{"formula": "cubic Ag", "sg": "Fm-3m, No. 225", "case": "atomic chlorine adsorbed on the (111) surface, stepped (557) surface, no reconstruction, close-packed A steps separated by 14.1 Å terraces, Cl adsorbed every 8.6 Å along the step in a threefold fcc site formed by 1 edge and 2 terrace Ag atoms", "xc": "r²SCAN+rVV10 on rescaled PBEsol geometries", "remark": "not checked against measurements", "energy relative to the most stable terrace site [eV]": -0.03}
{"formula": "Ru", "sg": "P63/mmc", "case": "adsorbed atomic F on the (0001) surface, unreconstructed, with the A step (close-packed, with a square microfacet), on the vicinal (01-19) surface with terraces 10.5 Å wide on average, between A and B steps in turn, one F per 8.1 Å of step, with F in the terrace's middle, in an hcp hollow, bonded to 3 Ru of the terrace", "xc": "RPBE on rescaled PBEsol geometries", "remark": "not checked against measurements", "energy relative to the most stable terrace site [eV]": 0.11}